Within r2SCAN+rVV10, InPS4 in I-4 is found to have a magnetic moment per atom of 0.00 μ_B/atom.
Within r2SCAN meta-GGA, monoclinic Cu4CdZnO8 in #13 is found to have a magnetic moment per atom of 0.00 μ_B/atom.